Compound, Symmetry, System, Theory, Remark, Result
dmpd adsorbed on Ru(10-11), -, "dmpd: 2,4-dimethylpentadienyl", r2SCAN+rVV10//rev-vdW-DF2, the same calculation in rev-vdW-DF2 missed its lab check, formation energy referenced to gas-phase CH4 and H2 4.08 eV
BCl2 adsorbed on Mo(110) precovered with 23.2 B per nm², -, 1.12 nm² cell, RPBE//rev-vdW-DF2, the same calculation in rev-vdW-DF2 missed its lab check on clean surfaces, formation energy w.r.t. HCl(g) + BH3(g) + H2(g) -1.93 eV
CNH2 adsorbed on Al-terminated γ-TiAl(110), -, -, r2SCAN+rVV10//rev-vdW-DF2, the same calculation in rev-vdW-DF2 missed its lab check; the slab's lower magnetic state isn't used, formation energy w.r.t. CH4(g) + NH3(g) + H2(g) 1.08 eV
CH3O adsorbed on Rh(111) precovered with 6.0 Cl per nm², -, 1.01 nm² cell, rev-vdW-DF2, this method missed its lab check on clean surfaces, formation energy w.r.t. CH4(g) + H2O(g) + H2(g) 1.26 eV; adsorption energy difference from the bare surface (positive if weaker) 0.42 eV
SiBrCl adsorbate on the silicon-terminated (112) face of tetragonal-phase MoSi2, -, -, RPBE//rev-vdW-DF2, the same calculation in rev-vdW-DF2 missed its lab check, formation energy w.r.t. HCl(g) + SiH4(g) + HBr(g) + H2(g) -1.52 eV
one N atom replacing one O atom in amorphous In-Ga-Zn oxide (In:Ga:Zn atomic ratio 4:2:3), -, "mean over sites, E_F = E_CBM, vs. ½N2 and ½O2", HISS, "a learned potential made the glass; not checked against measurements, and a related check on crystals missed; a single hole may be bound too weakly", formation energy in charge state 0 4.80 eV
Ru(cyclo[CH2CHCHCHCHCH])(C6H6) adsorbed on Al-terminated RuAl(100), -, -, rev-vdW-DF2, "this method missed its lab check; some starts fell apart, so it may be short-lived", formation energy referenced to solid Ru and gas-phase CH4 and H2 12.20 eV
"H_i defect in amorphous In-Ga-Zn oxide, cation ratio In:Ga:Zn = 2:2:1", -, "mean over sites, E_F = E_c, versus ½H2", HSE06, "a learned potential made the glass; not checked against measurements; some of its traps are shallow in r2SCAN, and may ionise in a larger cell", formation energy in charge state -1 0.61 eV
adsorbed cyclic C(CH2CH3)(SiCl)CHCHCHCH on the NiSi(111) surface exposing both Ni and Si, -, -, optB88-vdW//rev-vdW-DF2, "the same calculation in rev-vdW-DF2 missed its lab check; the surface itself rearranges; some starts fell apart, so it may be short-lived", formation energy w.r.t. CH4(g) + SiH4(g) + HCl(g) + H2(g) 4.18 eV
amorphous InGaZnO4 (quenching rate = 3 K/ps) containing one interstitial N2 molecule, -, "relative to N2 gas with E_F at the conduction band minimum, for a void-adjacent site whose q = 0 configuration is molecular N2 with neither N metal-bound", HSE06, a learned potential made the glass; not checked against measurements; without dispersion; one site in one model, formation energy in charge state 0 1.66 eV
"O_i defect in amorphous In-Ga-Zn oxide, cation ratio In:Ga:Zn = 1:1:4", -, "at a site where it rests at charge 0 as a peroxide ion, with O bonded to Zn at 2.00 Å, In at 2.23 Å, and O bonded to Zn at 1.97 Å, Zn at 1.98 Å, Fermi level at the conduction band minimum, against ½O2", HSE06, "a learned potential made the glass; not checked against measurements, and a related check on crystals missed; one site in one model; includes a lasting rearrangement of the glass", formation energy in charge state -2 -1.26 eV
"F_i defect in amorphous In-Ga oxide, cation ratio In:Ga = 1:5", -, "site of a twofold-coordinated fluoride anion at charge -1, F–Ga distances of 1.98 and 2.01 Å, Fermi energy at the conduction band edge, with respect to ½F2", HISS, a learned potential made the glass; not checked against measurements; one site in one model, formation energy in charge state -1 -3.85 eV
Mo vacancy near the interface of h-BN on monolayer MoS2, -, "3.1 Å into the monolayer MoS2 from interface 2, at a site bonded to 6 S, Fermi level at the VBM of monolayer MoS2, against bcc Mo", HISS, one site in one model; the carrier is trapped on other atoms nearby; not converged with the cell's size; a hybrid's energy for a metal is a doubtful reference; not checked against measurements, defect formation energy in charge state +1 7.80 eV; defect formation energy in charge state -3 13.07 eV
"CH2CHCH2-precovered (6.3 nm⁻²), Si-terminated CoSi2(111) with adsorbed SiH2Cl", -, 1.12 nm² surface supercell, rev-vdW-DF2, "this method missed its lab check on clean surfaces; the surface itself rearranges; the layer rearranges into a higher form than its reference, and a lower one may exist; the search may have missed a lower arrangement of the layer", formation energy w.r.t. SiH4(g) + HCl(g) + H2(g) -0.35 eV; adsorption energy difference from the bare surface (positive if weaker) 1.39 eV
hexagonal zirconium, P6_3/mmc, neutral single vacancy (Vac_Zr), RPBE on r2SCAN geometries, not checked against measurements, E_form 2.05 eV
Nb(N(CH3)2) adsorbed on Si-terminated NbSi2(10-12), -, -, r2SCAN+rVV10//rev-vdW-DF2, the same calculation in rev-vdW-DF2 missed its lab check, "formation energy referenced to solid Nb and gas-phase CH4, NH3 and H2 0.68 eV"